Calculated properties

At the LC-ωPBE-D3(BJ)/SMD//B3LYP-D4 level, the aqueous cleavage of the Ge-O bond of Ge(GeH3)(OH)2-OGeH3 (a cluster model of germanium's native oxide) by H2O2 (keeping its O-O bond) (3 further explicit waters, etchant at 1 mol/L, associative path) (remark: this method missed its lab check) shows a relative Gibbs energy of the pre-reactive complex (25 °C, separated reactants as zero) of 20.6 kJ mol⁻¹, a G(first intermediate, adduct) − G(separated reactants) at 25 °C of 86.9 kJ mol⁻¹, a G(INT2, adduct) − G(separated reactants) at 25 °C of 53.2 kJ mol⁻¹ and a Gibbs free energy change from the separated reactants to the product complex at 25 °C of 36.6 kJ mol⁻¹.

According to LC-ωPBE-D3(BJ)/SMD//B3LYP-D4, the wet-etch step in which aqueous HF2⁻ and NH4⁺ together break the Si-O bond of the SiO2 model Si(OSiH3)3-OSiH3 (3 further explicit waters, etchant at 1 mol/L, its parts already together, associative path) (remark: this method missed its lab check) has a relative Gibbs energy of the pre-reactive complex (25 °C, separated reactants as zero) of 35.1 kJ mol⁻¹, an activation free energy from the separated reactants to the first transition state (Si–F bond formation) at 25 °C of 58.0 kJ mol⁻¹, a G_rel of the intermediate (adduct, 25 °C, separated reactants as reference) of 42.8 kJ mol⁻¹, a relative Gibbs energy of TS2 at 25 °C (Si-O cleavage and 2 H transfers, separated reactants set to zero) of 57.3 kJ mol⁻¹ and a Gibbs free energy change from the separated reactants to the product complex at 25 °C of 26.0 kJ mol⁻¹.

According to LC-ωPBE-D3(BJ)/SMD//B3LYP-D4, the aqueous oxidation of the Si-Sb bond of SiF3-SbH2 (a cluster model of antimony-doped silicon) by H2O2 (3 further explicit waters, etchant at 1 mol/L, multistep oxidation) (remark: this method missed its lab check) has a relative Gibbs energy of the pre-reactive complex (25 °C, separated reactants as zero) of 31.0 kJ mol⁻¹, a first transition-state free energy with respect to infinitely separated reactants (silicon–oxygen bond formation and hydrogen transfer, 25 °C) of 35.1 kJ mol⁻¹, a G_rel of the intermediate (adduct, 25 °C, separated reactants as reference) of 33.2 kJ mol⁻¹, a ΔG‡ of TS2 measured from the separated reactants at 25 °C (Sb–O formation with Si–Sb and O–O scission and H transfer) of 75.6 kJ mol⁻¹ and a Gibbs free energy change from the separated reactants to the product complex at 25 °C of -418.1 kJ mol⁻¹.

According to r2SCAN-D4/SMD//B3LYP-D4, the aqueous cleavage of the Ge-O bond of Ge(OH)3-OH by HF (3 further explicit waters, etchant at 1 mol/L, associative path) (remark: this method missed its lab check) has a relative Gibbs energy of the pre-reactive complex (25 °C, separated reactants as zero) of 10.7 kJ mol⁻¹, a G(INT2, adduct) − G(separated reactants) at 25 °C of -3.0 kJ mol⁻¹ and a Gibbs free energy change from the separated reactants to the product complex at 25 °C of 6.1 kJ mol⁻¹.

According to ωB97M-V/SMD//B3LYP-D4, the aqueous-phase Si–O bond-breaking reaction between H3PO4 and Si(OH)3-OH (2 further explicit waters, etchant at 1 mol/L, associative path) (remark: this method missed its lab check) has a relative Gibbs energy of the pre-reactive complex (25 °C, separated reactants as zero) of 14.6 kJ mol⁻¹, an activation free energy from the separated reactants to the first transition state (Si–O bond formation) at 25 °C of 44.0 kJ mol⁻¹, a G(first intermediate, adduct) − G(separated reactants) at 25 °C of 41.9 kJ mol⁻¹, a Gibbs free energy change from the isolated reactants to the second transition state (hydrogen transfer) at 25 °C of 55.3 kJ mol⁻¹, a G(INT2, adduct) − G(separated reactants) at 25 °C of 40.0 kJ mol⁻¹ and a free energy of the third transition state (Si-O bond breaking) with respect to the isolated reactants at 25 °C of 41.2 kJ mol⁻¹.

At the ωB97M-V/C-PCM//B3LYP-D4 level, the aqueous cleavage of the Ga-P bond of Ga(OH)2(H2O)-PH2 (a cluster model of GaP) by H3PO4 (6 further explicit waters, etchant at 1 mol/L, a path on which the metal first binds the new group) (remark: this method missed its lab check; includes the metal's uptake of water; the metal may hold too few waters) shows a relative Gibbs energy of the pre-reactive complex (25 °C, separated reactants as zero) of -23.5 kJ mol⁻¹, an activation free energy from the separated reactants to the first transition state (Ga–O bond formation) at 25 °C of 2.1 kJ mol⁻¹, a ΔG of the first intermediate (bond unbroken, new non-aqua ligand on the metal) vs. separated reactants at 25 °C of -42.1 kJ mol⁻¹, a Gibbs free energy change from the isolated reactants to the second transition state (hydrogen transfer) at 25 °C of 32.0 kJ mol⁻¹, a relative free energy of the bond-intact second intermediate bearing a new non-aqua ligand on the metal (25 °C, sum of isolated reactants set to zero) of -29.5 kJ mol⁻¹ and a Gibbs free energy change from the separated reactants to the product complex at 25 °C of -42.6 kJ mol⁻¹.

At the ωB97M-V/C-PCM//B3LYP-D4 level, the F⁻-induced scission of the In–O bond of In(OH)2(H2O)-OSi(OH)3 (a model cluster for In silicate) in water (3 further explicit waters, etchant at 1 mol/L, a path on which the metal first binds the new group) (remark: this method missed its lab check; includes the metal's uptake of water; the metal may hold too few waters; forms with a further bridge, which can be much lower, were left out) shows a relative Gibbs energy of the pre-reactive complex (25 °C, separated reactants as zero) of -41.7 kJ mol⁻¹, an activation free energy from the separated reactants to the first transition state (In–F bond formation) at 25 °C of -24.3 kJ mol⁻¹, a G_rel of the 2nd TS (2 H transfers, T = 25 °C, zero at isolated reactants) of -33.8 kJ mol⁻¹ and a free energy of the third transition state (In-O bond breaking) with respect to the isolated reactants at 25 °C of -32.1 kJ mol⁻¹.

According to PBE0-D3(BJ)/SMD//B3LYP-D4, Si–N bond cleavage by F⁻ in the silicon nitride cluster model Si(NH2)3-NH2 in aqueous solution (1 further explicit water, etchant at 1 mol/L, associative path) (remark: this method missed its lab check; with so few waters the separated reactants lie too high, so the etchant seems too reactive) has a relative Gibbs energy of the pre-reactive complex (25 °C, separated reactants as zero) of 16.5 kJ mol⁻¹, an activation free energy from the separated reactants to the first transition state (Si–F bond formation) at 25 °C of 54.8 kJ mol⁻¹, a G(first intermediate, adduct) − G(separated reactants) at 25 °C of 30.9 kJ mol⁻¹, a Gibbs free energy change from the isolated reactants to the second transition state (hydrogen transfer) at 25 °C of 29.4 kJ mol⁻¹, a G(INT2, adduct) − G(separated reactants) at 25 °C of 31.0 kJ mol⁻¹ and a free energy of the third transition state (Si-N bond breaking) with respect to the isolated reactants at 25 °C of 64.4 kJ mol⁻¹.

According to DLPNO-CCSD(T)/CBS//B3LYP-D4 plus ωB97M-V/SMD solvation, SiH(CH3)2-OSiH3 (cluster model of a silylated oxide or low-k film) undergoing Si-O bond cleavage by HF in water (3 further explicit waters, etchant at 1 mol/L, associative path) (remark: this method missed its lab check) has a relative Gibbs energy of the pre-reactive complex (25 °C, separated reactants as zero) of 31.2 kJ mol⁻¹, a G_rel of the intermediate (adduct, 25 °C, separated reactants as reference) of 95.4 kJ mol⁻¹, a relative Gibbs energy of TS2 at 25 °C (Si-O cleavage and 2 H transfers, separated reactants set to zero) of 98.8 kJ mol⁻¹ and a Gibbs free energy change from the separated reactants to the product complex at 25 °C of 21.9 kJ mol⁻¹.

At the ωB97M-V/C-PCM//B3LYP-D4 level, aqueous Si-O scission with F⁻ as the etching species (SiF3-OSi(OH)3 cluster for SiO2) (1 further explicit water, etchant at 1 mol/L, associative path) (remark: this method missed its lab check; with so few waters the separated reactants lie too high, so the etchant seems too reactive) shows a relative Gibbs energy of the pre-reactive complex (25 °C, separated reactants as zero) of -21.5 kJ mol⁻¹, an activation free energy from the separated reactants to the first transition state (Si–F bond formation) at 25 °C of -20.1 kJ mol⁻¹, a G(first intermediate, adduct) − G(separated reactants) at 25 °C of -77.3 kJ mol⁻¹, a G_rel(TS2) at 25 °C (Si–O bond making, isolated reactants = 0) of -56.0 kJ mol⁻¹, a G(INT2, adduct) − G(separated reactants) at 25 °C of -65.4 kJ mol⁻¹ and a ΔG(TS3, Si–O cleavage + H transfer) vs. separated reactants at 25 °C of -6.9 kJ mol⁻¹.

According to LC-ωPBE-D3(BJ)/SMD//B3LYP-D4, HF attack on a Si(OH)2F-OSi(OH)3 cluster representing SiO2 with Si–O bond rupture in aqueous medium (1 further explicit water, etchant at 1 mol/L, associative path) (remark: this method missed its lab check) has a relative Gibbs energy of the pre-reactive complex (25 °C, separated reactants as zero) of 24.2 kJ mol⁻¹, a first transition-state free energy with respect to infinitely separated reactants (silicon–fluorine bond formation and hydrogen transfer, 25 °C) of 48.4 kJ mol⁻¹, a G(first intermediate, adduct) − G(separated reactants) at 25 °C of 36.7 kJ mol⁻¹, a G(INT2, adduct) − G(separated reactants) at 25 °C of 23.1 kJ mol⁻¹, a G(TS3, 2 H transfers) − ΣG(isolated reactants) at 25 °C of 58.4 kJ mol⁻¹ and a free energy of adduct intermediate IM3 with respect to the isolated reactants at 25 °C of 36.8 kJ mol⁻¹.

According to ωB97M-V/SMD//B3LYP-D4, HF attack on an Al(OH)2(H2O)-NH2 cluster representing AlN with Al–N bond rupture in aqueous medium (3 further explicit waters, etchant at 1 mol/L, a path on which the metal first binds the new group) (remark: this method missed its lab check; includes the metal's uptake of water; the metal may hold too few waters) has a relative Gibbs energy of the pre-reactive complex (25 °C, separated reactants as zero) of -0.5 kJ mol⁻¹, a first transition-state free energy with respect to infinitely separated reactants (aluminum–fluorine bond formation and hydrogen transfer, 25 °C) of 25.1 kJ mol⁻¹, a Gibbs free energy of the intermediate (bond intact, new non-water ligand on the metal) relative to the separated reactants at 25 °C of -34.5 kJ mol⁻¹, a relative free energy of TS2 at 25 °C (Al-N cleavage, separated reactants taken as zero) of -1.0 kJ mol⁻¹ and a Gibbs free energy change from the separated reactants to the product complex at 25 °C of -46.3 kJ mol⁻¹.

According to ωB97M-V/C-PCM//B3LYP-D4, Si–N bond cleavage by F⁻ in the silicon nitride cluster model Si(OH)3-NHSi(NH2)3 in aqueous solution (3 further explicit waters, etchant at 1 mol/L, associative path) (remark: this method missed its lab check) has a relative Gibbs energy of the pre-reactive complex (25 °C, separated reactants as zero) of 15.4 kJ mol⁻¹, an activation free energy from the separated reactants to the first transition state (Si–F bond formation) at 25 °C of 48.4 kJ mol⁻¹, a G(first intermediate, adduct) − G(separated reactants) at 25 °C of 40.8 kJ mol⁻¹, a G_rel of the 2nd TS (2 H transfers, T = 25 °C, zero at isolated reactants) of 70.1 kJ mol⁻¹, a G(INT2, adduct) − G(separated reactants) at 25 °C of 45.7 kJ mol⁻¹ and a free energy of the third transition state (Si-N bond breaking) with respect to the isolated reactants at 25 °C of 54.1 kJ mol⁻¹.

According to r2SCAN-D4/SMD//B3LYP-D4, the aqueous cleavage of the Si-Si bond of SiF3-SiH2PH2 (a cluster model of phosphorus-doped silicon) by HF (3 further explicit waters, etchant at 1 mol/L, associative path) (remark: this method missed its lab check) has a relative Gibbs energy of the pre-reactive complex (25 °C, separated reactants as zero) of 28.3 kJ mol⁻¹, a Gibbs energy of the first transition state relative to the separated reactants (Si-F forms, Si-O forms and H transfer, 25 °C) of 45.7 kJ/mol, a G_rel of the intermediate (adduct, 25 °C, separated reactants as reference) of 31.2 kJ mol⁻¹, a ΔG(separated reactants → TS2) at 25 °C (H transfer with Si–Si bond breaking) of 93.1 kJ mol⁻¹ and a Gibbs free energy change from the separated reactants to the product complex at 25 °C of -98.5 kJ mol⁻¹.

According to PBE0-D3(BJ)/SMD//B3LYP-D4, Ge–Ge bond scission by OH⁻ in water for the germanium model cluster GeH2(GeH3)–GeH3 (1 further explicit water, etchant at 1 mol/L, direct path with no adduct) (remark: this method missed its lab check; with so few waters the separated reactants lie too high, so the etchant seems too reactive) has a relative Gibbs energy of the pre-reactive complex (25 °C, separated reactants as zero) of 27.6 kJ mol⁻¹, a ΔG of the intermediate vs. separated reactants (bond broken, new group bound to the center, 25 °C) of 54.9 kJ mol⁻¹, a Gibbs free energy change from the isolated reactants to the second transition state (hydrogen transfer) at 25 °C of 87.5 kJ mol⁻¹ and a Gibbs free energy change from the separated reactants to the product complex at 25 °C of 46.7 kJ mol⁻¹.

At the PBE0-D3(BJ)/SMD//B3LYP-D4 level, the aqueous cleavage of the Si-H bond of SiH2(OH)-H by HF2⁻ (3 further explicit waters, etchant at 1 mol/L, associative path) (remark: this method missed its lab check) shows a relative Gibbs energy of the pre-reactive complex (25 °C, separated reactants as zero) of 16.8 kJ mol⁻¹, an activation free energy from the separated reactants to the first transition state (Si–F bond formation) at 25 °C of 42.8 kJ mol⁻¹, a G_rel of the intermediate (adduct, 25 °C, separated reactants as reference) of 29.2 kJ mol⁻¹, a ΔG‡ of TS2 (Si–H scission with H transfer, 25 °C) measured from the separated reactants of 50.3 kJ mol⁻¹ and a Gibbs free energy change from the separated reactants to the product complex at 25 °C of -76.6 kJ mol⁻¹.

According to ωB97M-V/SMD//B3LYP-D4, Si(CH3)(OH)2–OSiH3 + HF (aqueous Si–O cleavage, low-k organosilicate cluster model) (4 further explicit waters, etchant at 1 mol/L, associative path) (remark: this method missed its lab check) has a relative Gibbs energy of the pre-reactive complex (25 °C, separated reactants as zero) of 19.4 kJ mol⁻¹, an activation free energy from the separated reactants to the first transition state (Si–F bond formation) at 25 °C of 66.7 kJ mol⁻¹, a G(first intermediate, adduct) − G(separated reactants) at 25 °C of 56.4 kJ mol⁻¹, a G(INT2, adduct) − G(separated reactants) at 25 °C of 47.8 kJ mol⁻¹ and a Gibbs free energy change from the separated reactants to the product complex at 25 °C of 11.0 kJ mol⁻¹.

At the ωB97M-V/C-PCM//B3LYP-D4 level, H3PO4 attack on a Si(OH)2F-OSi(OH)3 cluster representing SiO2 with Si–O bond rupture in aqueous medium (2 further explicit waters, etchant at 1 mol/L, associative path) (remark: this method missed its lab check) shows a relative Gibbs energy of the pre-reactive complex (25 °C, separated reactants as zero) of -9.4 kJ mol⁻¹, an activation free energy from the separated reactants to the first transition state (Si–O bond formation) at 25 °C of 22.0 kJ mol⁻¹, a G_rel of the intermediate (adduct, 25 °C, separated reactants as reference) of 22.8 kJ mol⁻¹, a ΔG‡ of the second TS (Si–O scission with H transfer, 25 °C) measured from the separated reactants of 46.8 kJ mol⁻¹ and a Gibbs free energy change from the separated reactants to the product complex at 25 °C of 18.2 kJ mol⁻¹.

At the LC-ωPBE-D3(BJ)/SMD//B3LYP-D4 level, aqueous-phase rupture of the Si–H bond of SiH3-H by the OH⁻ anion, with the N(CH3)4⁺ cation (3 further explicit waters, etchant at 1 mol/L, its parts already together, associative path) (remark: this method missed its lab check) shows a relative Gibbs energy of the pre-reactive complex (25 °C, separated reactants as zero) of 20.6 kJ mol⁻¹, an activation free energy from the separated reactants to the first transition state (Si–O bond formation) at 25 °C of 49.5 kJ mol⁻¹, a G(first intermediate, adduct) − G(separated reactants) at 25 °C of 39.1 kJ mol⁻¹, a G(INT2) − G(separated reactants) at 25 °C (bond broken, new group on the center) of 40.1 kJ mol⁻¹ and a Gibbs free energy change from the separated reactants to the product complex at 25 °C of -56.5 kJ mol⁻¹.

According to r2SCAN-D4/SMD//B3LYP-D4, the aqueous cleavage of the Si-O bond of SiH2(SiH3)-OH (a cluster model of silicon) by acid hydrolysis with H3O⁺ (3 further explicit waters, etchant at 1 mol/L, associative path) (remark: this method missed its lab check; probably too high, as the hydronium must stay beside the bond) has a relative Gibbs energy of the pre-reactive complex (25 °C, separated reactants as zero) of 24.3 kJ mol⁻¹, a G_rel of the intermediate (adduct, 25 °C, separated reactants as reference) of 49.6 kJ mol⁻¹ and a Gibbs free energy change from the separated reactants to the product complex at 25 °C of 27.3 kJ mol⁻¹.

At the ωB97M-V/SMD//B3LYP-D4 level, the oxidation of the Si–H bond in the SiGe cluster model SiH2(GeH3)–H by H2SO5 in aqueous solution (3 further explicit waters, etchant at 1 mol/L, its parts already together, one-step oxidation) (remark: this method missed its lab check) shows a relative Gibbs energy of the pre-reactive complex (25 °C, separated reactants as zero) of 30.4 kJ mol⁻¹ and a Gibbs free energy change from the separated reactants to the product complex at 25 °C of -399.8 kJ mol⁻¹.

At the DLPNO-CCSD(T)/CBS//B3LYP-D4 plus ωB97M-V/SMD solvation level, the aqueous cleavage of the Si-P bond of SiH2(OH)-PH2 (a cluster model of phosphorus-doped silicon) by acid hydrolysis with H3O⁺ (3 further explicit waters, etchant at 1 mol/L, direct path with no adduct) (remark: this method missed its lab check; probably too high, as the hydronium must stay beside the bond) shows a relative Gibbs energy of the pre-reactive complex (25 °C, separated reactants as zero) of 37.0 kJ mol⁻¹, a ΔG(TS1) vs. separated reactants (H transfer, 25 °C) of 79.4 kJ mol⁻¹, a ΔG (separated reactants → intermediate, bond uncleaved, T = 25 °C) of 55.2 kJ mol⁻¹ and a Gibbs free energy change from the separated reactants to the product complex at 25 °C of -33.2 kJ mol⁻¹.

At the LC-ωPBE-D3(BJ)/SMD//B3LYP-D4 level, H3PO4 attack on a ScF2(H2O)-NHSc(OH)2(H2O) cluster representing ScN with Sc–N bond rupture in aqueous medium (3 further explicit waters, etchant at 1 mol/L, a path on which the metal first binds the new group) (remark: this method missed its lab check; includes the metal's uptake of water; the metal may hold too few waters; forms with a further bridge, which can be much lower, were left out) shows a relative Gibbs energy of the pre-reactive complex (25 °C, separated reactants as zero) of -120.4 kJ mol⁻¹, an activation free energy from the separated reactants to the first transition state (Sc–O bond formation) at 25 °C of -108.8 kJ mol⁻¹, a Gibbs free energy of the intermediate (bond intact, new non-water ligand on the metal) relative to the separated reactants at 25 °C of -147.4 kJ mol⁻¹, a ΔG‡ of the second TS (Sc–N scission with H transfer, 25 °C) measured from the separated reactants of -89.6 kJ mol⁻¹ and a Gibbs free energy change from the separated reactants to the product complex at 25 °C of -193.6 kJ mol⁻¹.

At the PBE0-D3(BJ)/SMD//B3LYP-D4 level, the aqueous cleavage of the Si-O bond of Si(C2H5)(CH3)2-OSiH3 (a cluster model of a silylated oxide or low-k film) by acid hydrolysis with H3O⁺ (3 further explicit waters, etchant at 1 mol/L, direct path with no adduct) (remark: this method missed its lab check; probably too high, as the hydronium must stay beside the bond) shows a relative Gibbs energy of the pre-reactive complex (25 °C, separated reactants as zero) of 29.9 kJ mol⁻¹, a G(TS) − G(separated reactants) at 25 °C for forming Si-O, breaking Si-O and transferring 2 H of 103.7 kJ mol⁻¹ and a Gibbs free energy change from the separated reactants to the product complex at 25 °C of 46.1 kJ mol⁻¹.

At the LC-ωPBE-D3(BJ)/SMD//B3LYP-D4 level, aqueous-phase H2PO4⁻ attack cleaving the Ti–N linkage of the Ti(OH)3-NHTi(OH)3 cluster representing an oxidized titanium nitride surface (3 further explicit waters, etchant at 1 mol/L, a path on which the metal first binds the new group) (remark: this method missed its lab check; includes the metal's uptake of water; the metal may hold too few waters; forms with a further bridge, which can be much lower, were left out) shows a relative Gibbs energy of the pre-reactive complex (25 °C, separated reactants as zero) of -36.1 kJ mol⁻¹, an activation free energy from the separated reactants to the first transition state (Ti–O bond formation) at 25 °C of -24.1 kJ mol⁻¹, a ΔG of the first intermediate (bond unbroken, new non-aqua ligand on the metal) vs. separated reactants at 25 °C of -71.2 kJ mol⁻¹, a G_rel(TS2) at 25 °C (Ti–O bond making, isolated reactants = 0) of -35.5 kJ mol⁻¹, a relative free energy of the bond-intact second intermediate bearing a new non-aqua ligand on the metal (25 °C, sum of isolated reactants set to zero) of -63.4 kJ mol⁻¹ and a free energy of the third transition state (Ti-N bond breaking) with respect to the isolated reactants at 25 °C of -33.2 kJ mol⁻¹.

According to ωB97M-V/C-PCM//B3LYP-D4, the aqueous cleavage of the Ge-O bond of GeH(GeH3)2-OH (a cluster model of germanium) by acid hydrolysis with H3O⁺ (3 further explicit waters, etchant at 1 mol/L, associative path) (remark: this method missed its lab check) has a relative Gibbs energy of the pre-reactive complex (25 °C, separated reactants as zero) of 24.6 kJ mol⁻¹, a G_rel of the intermediate (adduct, 25 °C, separated reactants as reference) of 17.5 kJ mol⁻¹ and a Gibbs free energy change from the separated reactants to the product complex at 25 °C of 26.1 kJ mol⁻¹.

According to LC-ωPBE-D3(BJ)/SMD//B3LYP-D4, the Si–H bond-breaking reaction of the model silicon cluster SiH(SiH3)(OH)-H with HF2⁻ in water (3 further explicit waters, etchant at 1 mol/L, associative path) (remark: this method missed its lab check) has a relative Gibbs energy of the pre-reactive complex (25 °C, separated reactants as zero) of 23.9 kJ mol⁻¹, an activation free energy from the separated reactants to the first transition state (Si–F bond formation) at 25 °C of 61.0 kJ mol⁻¹, a G_rel of the intermediate (adduct, 25 °C, separated reactants as reference) of 33.3 kJ mol⁻¹, a ΔG‡ of TS2 (Si–H scission with H transfer, 25 °C) measured from the separated reactants of 60.4 kJ mol⁻¹ and a Gibbs free energy change from the separated reactants to the product complex at 25 °C of -72.2 kJ mol⁻¹.

According to ωB97M-V/SMD//B3LYP-D4, the aqueous-phase oxidation of Ge(SiH3)F2-SiH3 (a cluster representing SiGe) at the Ge-Si bond by the HO2⁻ ion (3 further explicit waters, etchant at 1 mol/L, multistep oxidation) (remark: this method missed its lab check) has a relative Gibbs energy of the pre-reactive complex (25 °C, separated reactants as zero) of 6.7 kJ mol⁻¹, a G(first intermediate, adduct) − G(separated reactants) at 25 °C of 4.0 kJ mol⁻¹, a Gibbs energy of the second transition state relative to the separated reactants (Si-O forms and Ge-O breaks, 25 °C) of 8.6 kJ/mol, a Gibbs energy of the second intermediate relative to the separated reactants, with the bond intact, 25 °C of -4.6 kJ mol⁻¹, an I3 Gibbs energy relative to the reactant asymptote, bond broken with nothing substituted in its place, 25 °C of -54.2 kJ mol⁻¹ and a Gibbs energy of the fourth transition state relative to the separated reactants (Ge-O forms and O-O breaks, 25 °C) of -7.5 kJ/mol.

According to r2SCAN-D4/SMD//B3LYP-D4, the aqueous oxidation of the Si-Ge bond of Si(GeH3)(SiH3)(OH)-GeH3 (a cluster model of SiGe) by peracetic acid (3 further explicit waters, etchant at 1 mol/L, multistep oxidation) (remark: this method missed its lab check) has a relative Gibbs energy of the pre-reactive complex (25 °C, separated reactants as zero) of 18.7 kJ mol⁻¹, a free energy of TS1 with respect to the isolated reactants at 25 °C (Si–O formation with 2 H transfers) of 63.6 kJ mol⁻¹, a G_rel of the intermediate (adduct, 25 °C, separated reactants as reference) of 55.9 kJ mol⁻¹ and a ΔG(isolated reactants → TS2) at 25 °C (Ge-O forms while Si-Ge and O-O break in TS2) of 48.2 kJ mol⁻¹.

According to ωB97M-V/SMD//B3LYP-D4, the Si–N bond-breaking reaction between H3PO4 and SiF3-NHSiH3 (silicon nitride in the cluster approximation) under aqueous conditions (1 further explicit water, etchant at 1 mol/L, associative path) (remark: this method missed its lab check) has a relative Gibbs energy of the pre-reactive complex (25 °C, separated reactants as zero) of 22.2 kJ mol⁻¹, an activation free energy from the separated reactants to the first transition state (Si–O bond formation) at 25 °C of 28.6 kJ mol⁻¹, a G(first intermediate, adduct) − G(separated reactants) at 25 °C of 7.8 kJ mol⁻¹, a Gibbs free energy change from the isolated reactants to the second transition state (hydrogen transfer) at 25 °C of 24.1 kJ mol⁻¹, a G(INT2, adduct) − G(separated reactants) at 25 °C of -11.2 kJ mol⁻¹ and a Gibbs free energy of TS3 (Si-O bond formation) relative to the separated reactants at 25 °C of 1.3 kJ mol⁻¹.

At the ωB97M-V/C-PCM//B3LYP-D4 level, the aqueous cleavage of the Si-C bond of Si(OH)2-CH2 in the ring Si(OH)2CH2(SiH2CH2)2 (a cluster model of SiC or SiCO) by HF (3 further explicit waters, etchant at 1 mol/L, associative path) (remark: this method missed its lab check) shows a relative Gibbs energy of the pre-reactive complex (25 °C, separated reactants as zero) of 21.1 kJ mol⁻¹, a free energy of TS1 with respect to the isolated reactants at 25 °C (Si–F formation with 2 H transfers) of 103.5 kJ mol⁻¹, a G_rel of the intermediate (adduct, 25 °C, separated reactants as reference) of 79.9 kJ mol⁻¹, a free energy of the second transition state (Si–C bond breaking, 2 hydrogen transfers) with respect to the isolated reactants at 25 °C of 174.5 kJ mol⁻¹ and a Gibbs free energy change from the separated reactants to the product complex at 25 °C of -84.4 kJ mol⁻¹.

At the ωB97M-V/C-PCM//B3LYP-D4 level, the attack of aqueous F⁻, accompanied by NH4⁺, on SiGe (modeled by the SiH2(GeH3)-GeH3 cluster) with rupture of the Si–Ge bond (3 further explicit waters, etchant at 1 mol/L, its parts already together, associative path) (remark: this method missed its lab check) shows a relative Gibbs energy of the pre-reactive complex (25 °C, separated reactants as zero) of 43.9 kJ mol⁻¹, an activation free energy from the separated reactants to the first transition state (Si–F bond formation) at 25 °C of 70.5 kJ mol⁻¹, a G(first intermediate, adduct) − G(separated reactants) at 25 °C of 49.7 kJ mol⁻¹, a G(INT2) − G(separated reactants) at 25 °C (bond broken, new group on the center) of 70.5 kJ mol⁻¹, a G_rel of intermediate 3 (bond cleaved, new substituent on the central atom, 25 °C, zero at isolated reactants) of 71.0 kJ mol⁻¹ and a Gibbs free energy change at 25 °C from the separated reactants to transition state 4 (H-transfer step) of 79.8 kJ mol⁻¹.